First-principles data

formula, symmetry, system, functional, net magnetic moment μ [μB/atom]
CsMnI3, P63/mmc, -3.6% (0001) biaxial strain, DFT (PBE), 0.0
K2MnGe2O6, C2221, -, DFT (r2SCAN), 0.5
CoCu, P3m1, -1.5% (0001) biaxial strain, WC, 0.8
KOsCa2O6, Fm-3m, -, DFT (r2SCAN), 0.1
GdLaBr6, -, freestanding sheet, hybrid DFT (HSE06), 0.9
Cd4Fe6MoO16, C2, -, PBE+U, 0.0
Co2NiAl4, Cm, -, DFT (r2SCAN), 0.2
CrGa4, C2/m, "under biaxial strain of +2% in the (001) plane, other dimensions fixed", DFT (PBEsol), 0.0